Simulation summary

compound; system; method; remark; result
vacant O site near the boundary between non-crystalline SiO₂ and non-crystalline InGaZnO₄ (model 2); 2-coordinated site (all Si) in amorphous SiO₂, 5.7 Å away from interface 2; r²SCAN; "one site in one model; one charge is only metastable; the same calculation in HSE06 missed its lab check"; E(+2/0) − EV, with EV of amorphous InGaZnO₄ 1.75 eV
a-Al₂O₃/a-InGaZnO₄ interface with a nearby oxygen vacancy; 2.5 Å from interface 2 on the amorphous InGaZnO₄ side; HISS; "one site in one model; one charge is only metastable; the glass itself may hold the carrier; a nearby site is lower; a lower state of another sort isn't counted; a lower structure may be missing; the same calculation in HSE06 missed its lab check"; E(+2/+1) − EV, with EV of amorphous InGaZnO₄ 4.04 eV